Calculated properties

r2SCAN+rVV10 run on W4Se3STe4 (Pm) finished: ΔEf = -0.3 eV per atom